compound	system	functional	remark	principal ⁶⁹Ga hyperfine value (smallest in size) [MHz]	principal ⁶⁹Ga hyperfine value (middle in size) [MHz]	principal ⁶⁹Ga hyperfine value (largest in size) [MHz]
gallium(III) nitride	Mg_Ga-Mn_Ga pair, charge -1, spin 2, about Cs symmetry, nucleus: Ga with 4 N at 1.93 to 1.95 Å, 3.18 Å from the atom with the most spin, mean of 2 alike	HSE06	the isotropic part lacks core polarization	12.7	13.6	15.8